Computed values

(11-20) ScTaC2 surface in R-3m, 4.8 Å film by PBE => density of states N(E) averaged over approximately E_F ± 0.2 eV 0.492 states/eV per atom
(11-20) Ni2H surface in R-3m, 6.4 Å film by PBE => density of states N(E) averaged over approximately E_F ± 0.2 eV 1.098 states/eV per atom, spin polarization near the Fermi level -65.40 %, largest on-site spin moment 0.517 μB